Compound & Symmetry & Case & Theory & Result \\
\hline
Hf2ZrSnO8 & Pm & - & SevenNet-l3i5 (machine-learned potential) & E$_{form}$ -2.96 eV atom⁻¹ \\
hexagonal CIn$_2$O$_3$ & P6$_3$/mcm, no. 193 & - & PBE & near-Fermi-level density of states (DOS, window half-width ≈ 0.4 eV) 0.078 states/eV per atom \\
orthorhombic InK$_2$O$_2$Se$_2$Tl & Pmm2, no. 25 & +3.6% shear deformation between [100] and [001] & PET-OMat-S (machine-learned potential) & E$_{strained}$ − E$_{unstrained}$ 0.631 meV atom⁻¹; tangential stress 0.198 GPa \\
wolframite-type ScTaO4 & P2/c & - & r2SCAN & a-axis lattice constant 4.816 Å; length of lattice vector b 5.703 Å; length of lattice vector c 5.125 Å; calculated density 6.842 g/cm3; nearest-neighbor distance averaged over all atoms 1.957 Å; conventional-cell β 91.43 degrees \\
hexagonal RhRu$_9$ & P-6m2, no. 187 & (0001) plane strained biaxially by -1% & r2SCAN & near-Fermi-level density of states (DOS, window half-width ≈ 0.2 eV) 0.804 states/eV per atom; E$_{strained}$ − E$_{unstrained}$ 5.818 meV atom⁻¹; mean biaxial stress (tension positive) -7.273 GPa \\
tetragonal ordered GaP$_{0.25}$As$_{0.75}$ & I-42m, no. 121 & (001) plane strained biaxially by -3% & PET-OMat-S (machine-learned potential) & V/N 22.2 A^3/atom \\
Nb3W3C5 & Cm & +1.6% biaxial strain in the (001) plane & r2SCAN & a-axis lattice constant 5.489 Å; length of lattice vector b 9.574 Å; length of lattice vector c 5.337 Å; calculated density 11.26 g/cm3; nearest-neighbor distance averaged over all atoms 2.114 Å; minimum distance from Nb to its nearest neighbors 2.080 Å \\
La2Si3O9 & P63/m & - & PBE+D3(BJ) & E$_{form}$ -3.17 eV atom⁻¹ \\